{"compound": "Nb5V5Cr2 intermetallic", "space_group": "Pmmm", "system": "1 + 1 superlattice", "method": "PBEsol", "ΔH_f [eV/atom]": 0.08}
{"compound": "LaWFe intermetallic", "space_group": "Imma", "method": "PBEsol", "mass per unit volume [g/cm^3]": 11.61, "avg. NN distance r_NN [Å]": 2.740, "cell length a [Å]": 5.276, "b [Å]": 5.761, "length of lattice vector c [Å]": 7.127, "avg. distance from La to its 16 NNs [Å]": 3.182}
{"compound": "beta-tin", "measured": "a = 5.82, c = 3.18 Å (tetragonal, 293 K)", "method": "r²SCAN", "remark": "doubtful: the k-mesh, or the interpolation on it, may be too coarse", "cell length a [Å]": 5.875, "length of lattice vector c [Å]": 3.195}
{"compound": "SrPt2GeSi", "space_group": "P4/nmm", "method": "r²SCAN", "average volume per atom [Å³ per atom]": 19.0}
{"compound": "PbSnTeSe", "space_group": "Pc", "system": "2 + 2 superlattice", "method": "LDA", "computed E_gap [eV]": 0.41}
{"compound": "ordered AlSb0.5As0.5", "space_group": "Cmmm", "system": "3 + 3 superlattice", "method": "HSE06", "strong-absorption onset (α = 10 μm⁻¹) [eV]": 2.892, "optical reflectance for 589 nm light [%]": 28.36, "index of refraction at 589 nm": 3.278, "optical constant k at λ = 589 nm": 0.042, "index of refraction at 193 nm": 1.444, "optical constant k at λ = 193 nm": 2.696}
{"compound": "IrRuO4 (iridium ruthenium oxide)", "space_group": "P21", "system": "2 + 2 superlattice", "method": "MS-PBEl", "near-Fermi-level density of states (DOS, window half-width ≈ 0.4 eV) [states/eV per atom]": 0.535}
{"compound": "Rb4ZnCdPbSn", "space_group": "Cm", "method": "PET-MAD-S 1.6 (machine-learned potential)", "ΔH_f [eV/atom]": -0.25}
{"compound": "Ti2Mn intermetallic", "space_group": "I4/mmm", "method": "PBEsol", "average volume per atom [Å³ per atom]": 14.0}
{"compound": "Zn2SiGeP2Sb2", "space_group": "P1", "system": "1 + 1 superlattice", "method": "GLLB-SC", "directional harmonic mean hole mass ⟨1/m_h*⟩⁻¹ [m0]": 0.174}
{"compound": "Cu3Ni3Sn2 intermetallic", "space_group": "P-6m2", "system": "1 + 1 superlattice", "method": "r²SCAN", "ΔH_f [eV/atom]": -0.06}
{"compound": "NbIrSi (niobium iridium silicide)", "space_group": "F-43m", "method": "MS-B86bl", "CBM effective mass [m0]": 0.22}